Calculated properties

the formation of the SiClBrI⁺/H⁻ ion pair in electron collisions with free SiHClBrI molecules was studied in CCSD(T)//ωB97X-D3(BJ) (remark: not checked against measurements), where its thermochemical threshold E_th(0 K) equals 10.51 eV.
Within r2SCAN+rVV10, a C atom (bonded to O and Mo, and to 2 Ta of the surface; one of 2 alike) of intact adsorbed Mo(CO)6 on clean c-TaN(100) with a distorted structure (adsorbed at an areal density of 0.65/nm²) (remark: the thin slab distorts; the surface is metastable, as it has a lower form) is found to have a C-O bond distance of 1.28 Å, a C-Mo bond distance of 2.29 Å, a shortest adsorbate–surface C–Ta distance of 2.03 Å, a longest adsorbate–surface C–Ta bond of 2.47 Å and a z − z(top heavy atom of the adsorbate-free surface) of 1.3 Å.
The reaction O-H* + SiH(NMe2)3 → O-SiH(NMe2)2* + HNMe2 (SiH(NMe2)3 = tris(dimethylamino)silane) at a full inhibitor layer of (dimethylamino)trimethylsilane (bound by SiMe3(NMe2) + H* → SiC3H9* + C2H7N; 2.8 per nm²) on amorphous SiO₂ film surface with an areal OH density of 4.1/nm² (surface cell area 1.45 nm², p = 10 Pa) was studied in transition-state theory on rev-vdW-DF2//r2SCAN+rVV10 (remark: not checked against measurements; a higher saddle may lie on the way; an unconfirmed saddle; one patch of a glass that a learned potential made; the by-product is still bonded; the slab has a lower form; with estimated vibrations), where its log10 of the net turnover frequency in s⁻¹ at 150 °C, neglecting competing reactions equals -25.2, its log10 of the net turnover frequency in s⁻¹ at 250 °C, neglecting competing reactions equals -21.1 and its log10 of the net turnover frequency in s⁻¹ at 350 °C, neglecting competing reactions equals -18.2.
An O atom (bonded to 2 In and 1 Ga; 3.38 Å from the defect) at an O vacancy holding one H (charge -1; as H on metal; the missing O was bonded to 1 In, 1 Ga and 1 Zn; nearest metals In at 1.5 Å, Ga at 1.6 Å, Ga at 2.6 Å, Ga at 3.5 Å and Ga at 3.6 Å) in amorphous InGaZnO4 was studied in HSE06 on r2SCAN geometries (remark: such values missed their lab check; a learned potential made the glass; the structure isn't a minimum in HSE06; metals trap two of the electrons, and in HSE06 such forms are almost never as stable as charge +1), where its C_Q(¹⁷O) equals 5.09 MHz.
Within RPBE//r2SCAN+rVV10, the etch step (*Ge)(*GeH)(*Si)Si(OH) + H2O(g) + H2O(g) → (*Ge)(*GeH)Si(OH)2 + *SiH + H2O(g) (H2O breaking the Si-Si back bond, with a second H2O as the proton's relay) on hydrogen-passivated Si₀.₅Ge₀.₅(100)-2×1 surface with a single H bonded to every dimer atom (reacting Si initially bonded to O (1.66 Å), Si (2.36 Å), Ge (2.41 Å) and Ge (2.47 Å), breaking the 2.36 Å bond, cell area 1.22 nm²) (remark: r2SCAN+rVV10 missed its lab check on barriers; one random arrangement of the alloy) is found to have an E_a (from the adsorbed state) of 1.74 eV, a TS energy relative to isolated reactants of 1.54 eV and an E(TS) − E(adsorbed products) of 1.45 eV.
gaseous SiH3(NEtMe) (name: (ethylmethylamino)silane) was studied in PBE0-D3(BJ)//ωB97X-D3(BJ) (remark: not checked against measurements), where its IE_v equals 8.22 eV and its ionization energy (adiabatic) equals 7.81 eV.
Ca and Si co-doped wurtzite Al₀.₆₇Sc₀.₃₃N (8.33% and 8.33% of cation sites, respectively) (cell and ions relaxed to zero stress, single Al₂₄Sc₁₆Si₄Ca₄N₄₈ SQS cell) was studied in r2SCAN+rVV10, where its basal-plane static dielectric constant at fixed strain equals 10.07 and its static dielectric constant along c at fixed strain equals 13.60.
the reaction AlH2(Cp)* → AlH2* + (Cp)* on Al/Sc-terminated Al3Sc(111) was studied in optB88-vdW//rev-vdW-DF2 (remark: this method puts whole depositions too far uphill), where its surface reaction energy ΔE, each adsorbate in its own cell equals -0.92 eV.
An H atom (neighbours Ga at 1.60 Å (which has 4 O), Zn at 1.92 Å (4 O), In at 2.43 Å (3 O); nearest O at 2.37 and 2.40 Å) at an O vacancy holding one H (charge -1; as H on metal; the missing O was bonded to 1 In and 2 Ga; nearest metals In at 1.6 Å, Ga at 1.7 Å, Ga at 2.0 Å, Zn at 3.4 Å and In at 3.8 Å) in amorphous oxide with a metal composition of In:Ga:Zn = 1:2:1 was studied in LAK on r2SCAN geometries (remark: such values missed their lab check, which had only other elements; a learned potential made the glass; metals trap two of the electrons, and in HSE06 such forms are almost never as stable as charge +1), where its NQCC C_Q for ²H equals 0.079 MHz and its quadrupole asymmetry parameter η equals 0.19.
Within hybrid DFT (HSE06), AuNaSn (space group Pnma) (r2SCAN-optimized geometry with lattice parameters b < a < c) is found to have a ⟨v_F⟩ of 8.91 ×10⁵ m/s.
Within r2SCAN+rVV10, the reaction WCl5 → WCl4* + Cl* at a full inhibitor layer of acetic acid (bound by AcOH → C2H3O2* + ½ H2; 7.4 per nm²) on bare tungsten(110) (1.48 nm² surface unit cell) (remark: not checked against measurements; from a constrained structure, not a true saddle) is found to have an E_TS relative to the separated reactants of 3.99 eV.
An O atom (bonded to 3 Ga; 3.81 Å from the defect) at an O vacancy holding two H (charge +2; as one H on metal and a hydroxyl; the missing O was bonded to 1 In and 3 Ga; nearest metals Ga at 1.9 Å, Ga at 2.2 Å, Ga at 2.3 Å, In at 2.5 Å and Ga at 3.6 Å) in amorphous In-Ga oxide (In:Ga = 1:5) was studied in HSE06 on r2SCAN geometries (remark: such values missed their lab check; a learned potential made the glass), where its C_Q(¹⁷O) equals 5.50 MHz.